Within r2SCAN+rVV10//rev-vdW-DF2, the Al(C₂H₅)₂(acetylacetonato) adsorbate on Al/Ir-terminated IrAl(110) (acac: acetylacetonate) (remark: the same calculation in rev-vdW-DF2 missed its lab check; a bond is so stretched that an adsorbate may be little more than its pieces) is found to have an E_ads (negative if bound) of -2.44 eV and an energy of formation from Al(s), CH₄(g), H₂O(g) and H₂(g) of 4.70 eV.

Within rev-vdW-DF2, surface-bound H₂O on aluminum-terminated Al₃Ti(110) (remark: this method missed its lab check) is found to have an E_ads (negative if bound) of -0.51 eV.

Within HSE06-D3//r2SCAN+rVV10, Si(OEt)4 adsorbed on bare β-Ga2O3(010) (undissociated, 0.73 molecules/nm²) (remark: not checked against measurements; the surface is metastable, as it has a lower form; a bond of the surface opens) is found to have an adsorption energy E_ads (negative = exothermic) of -3.65 eV.

Within ωB97M-V//r2SCAN+rVV10, HexSH adsorbed on Si(100)-(2×1), with one OH and one H on each dimer, and every OH on the same side of the row (undissociated, 0.85 molecules/nm²) (remark: not checked against measurements) is found to have an adsorption energy E_ads (negative = exothermic) of -0.76 eV.